monoclinic manganese cobalt phosphide (MnCoP<sub>4</sub>) in #10 by AM05 → total magnetic moment per atom 0.11 μ_B/atom
cubic manganese telluride (MnTe) in #216, cell parameters taken from MgTe by TM → total magnetic moment per atom 2.50 μ_B/atom
orthorhombic magnesium nickel oxide (MgNiO<sub>2</sub>) in #47 by r2SCAN+SOC → total magnetic moment per atom 0.00 μ_B/atom
cubic chromium selenide (CrSe<sub>2</sub>) in #205 by r²SCAN → total magnetic moment per atom 0.72 μ_B/atom